a monoclinic CaLa2HfO6(010) slab in P2_1/c, No. 14 (slab thickness = 6.0 Å) was studied in SevenNet-l3i5 (machine-learned potential), where its surface energy equals 0.89 J/m².

Within r²SCAN+D3(BJ)-ATM+SOC, Zr10Ga3Bi3 in P-62m is found to have a density of states within about 0.4 eV of the Fermi level of 0.591 states/eV per atom.